Calculated properties

[DFT (PBE)] YLiSi (P6̄2m), at the lattice parameters of YAgSi (remark: doubtful): DOS within ~0.2 eV of E_F = 0.105 states/eV per atom